Simulation summary

At the r²SCAN level, the (310) facet of BiRu₃Sb₅ (No. 31) (remark: on (310), with the saddle 0.70 eV below the gas) shows a r2SCAN H₂(g) dissociative chemisorption barrier of 0 eV.
At the r²SCAN level, the (001) facet of Al₂Zn₂Ir₃ (No. 139) (remark: on (001), next to Ir and Zn) shows a r2SCAN H₂(g) dissociative chemisorption barrier of 1.08 eV, an ETS(H₂ dissociation, r²SCAN) of 1.08 eV and a final-state energy for H₂ dissociation onto adjacent sites (r2SCAN) of 0.19 eV.
At the r²SCAN level, the (001) facet of CuNiH (No. 123) (remark: on the Cu side of (001), next to Cu) shows a r2SCAN H₂(g) dissociative chemisorption barrier of 0.25 eV, an ETS(H₂ dissociation, r²SCAN) of 0.25 eV and a final-state energy for H₂ dissociation onto adjacent sites (r2SCAN) of -0.72 eV.
According to r²SCAN, the (010) facet of Ta₂Zr₄BeBr₁₂ (No. 2) (remark: on (010), nearest to Br and Ta) has a r2SCAN H₂(g) dissociative chemisorption barrier of 0.84 eV.
According to r²SCAN, the (11-20) surface of RhPdCu3Be5 (R3m) (remark: on (11−20), with the saddle 0.51 eV below the gas) has a r2SCAN H₂(g) dissociative chemisorption barrier of 0 eV.
According to r²SCAN, the (11-1) surface of Ta2V3S8 (C2/m) (remark: on the S side of (11−1), next to S and V) has a r2SCAN H₂(g) dissociative chemisorption barrier of 0.85 eV, an Ea(H₂* dissociation, r2SCAN) of 1.06 eV, an ETS(H₂ dissociation, r²SCAN) of 0.85 eV and a final-state energy for H₂ dissociation onto adjacent sites (r2SCAN) of 0.74 eV.
At the r²SCAN level, the (001) facet of Os₂ZrSi₂ (No. 139) (remark: on (001), next to Si and Zr) shows a r2SCAN H₂(g) dissociative chemisorption barrier of 0.03 eV, an Ea(H₂* dissociation, r2SCAN) of 0.34 eV, an ETS(H₂ dissociation, r²SCAN) of 0.03 eV and a final-state energy for H₂ dissociation onto adjacent sites (r2SCAN) of -0.24 eV.
According to r²SCAN, the (10-11) facet of Pd₆Ge₂Bi (No. 189) (remark: on the second side of (10−11), with the saddle 0.16 eV below the gas) has a r2SCAN H₂(g) dissociative chemisorption barrier of 0 eV.
According to r²SCAN, the (001) facet of Bi₂HgTa₅ (No. 123) (remark: on the Bi side of (001), next to Bi and Ta) has a r2SCAN H₂(g) dissociative chemisorption barrier of 1.49 eV and an ETS(H₂ dissociation, r²SCAN) of 1.49 eV.
According to r²SCAN, the (0001) facet of Pb₂Hf₄C₃ (No. 187) (remark: on the second side of (0001), next to Pb) has a r2SCAN H₂(g) dissociative chemisorption barrier of 1.63 eV, a final-state energy for H₂ dissociation onto adjacent sites (r2SCAN) of 1.16 eV and an ETS(H₂ dissociation, r²SCAN) of 1.63 eV.
According to r²SCAN, the (0001) surface of La6WO12 (R-3) (remark: on (0001), nearest to O) has a r2SCAN H₂(g) dissociative chemisorption barrier of 0.64 eV, an Ea(H₂* dissociation, r2SCAN) of 0.72 eV and an ETS(H₂ dissociation, r²SCAN) of 0.64 eV.
At the r²SCAN level, the (001) facet of Ga₂Mg₄N (No. 141) (remark: on the Mg2N side of (001), nearest to Mg and N) shows a r2SCAN H₂(g) dissociative chemisorption barrier of 0.62 eV and an ETS(H₂ dissociation, r²SCAN) of 0.62 eV.
At the r²SCAN level, the (0001) facet of SnZrO₃ (No. 148) (remark: on (0001), next to O and Sn) shows a r2SCAN H₂(g) dissociative chemisorption barrier of 1.06 eV, a final-state energy for H₂ dissociation onto adjacent sites (r2SCAN) of 1.00 eV and an ETS(H₂ dissociation, r²SCAN) of 1.06 eV.
According to r²SCAN, the (10-12) facet of PdYSb (No. 186) (remark: on the Sb side of (10−12), with the saddle 0.17 eV below the gas) has a r2SCAN H₂(g) dissociative chemisorption barrier of 0 eV.
According to r²SCAN, the (01-11) facet of calcium magnesium nitride (No. 164) (remark: on (01−11), nearest to Ca and N) has a r2SCAN H₂(g) dissociative chemisorption barrier of 0.13 eV and an ETS(H₂ dissociation, r²SCAN) of 0.13 eV.
According to r²SCAN, the (110) facet of ZnW₇ (No. 229) (remark: on the W3Zn side of (110), with the saddle 0.69 eV below the gas) has a r2SCAN H₂(g) dissociative chemisorption barrier of 0 eV.